Computed values

Task: estimate the PBEsol result for La$_3$Cr$_2$N$_6$(101) surface (No. 139) (3.7 Å film).
Answer: electronic DOS in a window of about ±0.2 eV centered on the Fermi energy 0.448 states/eV per atom and spin polarization around the Fermi energy 99.74 %

Task: estimate the SCAN result for the point defect Na$_\text{Mg}$ (site 2 of 2) in MgBiO$_3$ (No. 146) (1 in 8).
Answer: net magnetic moment of the simulation cell (spin only) 1 μB and largest local spin magnetic moment μ$_{spin}$ 0.167 μB

Q: What does r2SCAN give for the neutral point defect Te$_\text{Se}$ in a sheet of Pt$_3$TeS$_4$Se (36-atom cell, from the pure elements)?
A: The defect formation energy is 0.29 eV.

Q: What does r²SCAN+D3(BJ) give for Ta$_4$SeS (No. 74)?
A: The average distance d$_{avg}$ from S to the 5 nearest atoms is 2.570 Å.

Q: What does LDA give for the point defect Ba$_\text{K}$ (site 2 of 3) in K$_3$NaCu$_2$P$_2$ (No. 6) (1 in 12) (remark: doubtful: it includes the strain energy of another functional's geometry)?
A: The substitutional energy is -0.27 eV.

Q: What does PET-MAD-S 1.6 (machine-learned potential) give for Pt$_5$Ge$_2$(001) surface (No. 15) (11.1 Å film) (remark: doubtful)?
A: The surface energy γ is 1.82 J/m2.

Task: estimate the TM result for Sr2AgBi (Fm-3m) (remark: doubtful: it includes the strain energy of another functional's geometry).
Answer: formation energy from the elements -0.59 eV atom⁻¹

Task: estimate the r2SCAN result for W$_2$NiP$_3$(100) surface (No. 12) (18.2 Å film).
Answer: average nearest-neighbour interatomic distance 2.335 Å, height difference between the highest and lowest nuclei in the film 16.97 Å and shortest interatomic distance 2.234 Å